DFT results

We ran rev-vdW-DF2 on TaNiIr2 (space group I-4m2) and found that its theoretical electronic band gap is 0.00 eV.

We ran HSE06 on Ti2Ge (space group P6_3/mmc) and found that its formation energy is -0.63 eV/atom.

When LaScGa2 (space group P4/mmm) is calculated with HSE06, the density of states within about 0.2 eV of the Fermi energy is 0.448 states/eV per atom, the average Fermi velocity is 5.019 10⁵ m/s, the Voigt–Reuss–Hill shear modulus is 39.08 GPa, the polycrystalline Young's modulus (Hill) is 98.21 GPa, the elastic stiffness coefficient c11 is 89.38 GPa and the elastic stiffness coefficient c12 is 58.55 GPa.

We ran PBEsol on La2Si2O7 (space group C2/m) (on the lattice of La2Ti2O7) (remark: without LO-TO splitting) and found that its top zone-centre optical mode is 920 1/cm.